Ni2AuZn (Pmmn), (100) surface, 4.2 Å film / GAM (remark: doubtful: it includes the strain energy of another functional's geometry) / surface energy: 1.18 J/m2